HSE06 on r2SCAN geometries run on reduced-density amorphous InGaZnO4 (ρ = 5.24 g cm⁻³), In atom (bonded to 5 O; 3.77 Å from the defect) at an O vacancy holding one H (charge +1; as H on metal; the missing O was bonded to 1 In, 1 Ga and 1 Zn; nearest metals Ga at 1.6 Å, Zn at 2.1 Å, In at 2.5 Å, Zn at 3.0 Å and In at 3.6 Å) (remark: such values missed their lab check, which had only other elements; a learned potential made the glass) finished: quadrupole coupling C_Q of ¹¹⁵In = 212 MHz